Q: What does HSE06 give for Cs3La3Te5S (Cm) (remark: doubtful: it includes the strain energy of another functional's geometry)?
A: The E_mix (ref. CsLaTe2 and CsLaS2, both R3m) is 9.109 meV atom⁻¹.

Task: estimate the r2SCAN+D3(BJ)-ATM result for Cs3La3Te2S4 (P1) (remark: doubtful: it includes the strain energy of another functional's geometry).
Answer: E_mix (ref. CsLaTe2 and CsLaS2, both R3m) 30.73 meV atom⁻¹

Q: What does r2SCAN+D3(BJ)-ATM give for Cs3La3TeS5 (Cm) (remark: doubtful: it includes the strain energy of another functional's geometry)?
A: The E_mix (ref. CsLaTe2 and CsLaS2, both R3m) is 15.71 meV atom⁻¹.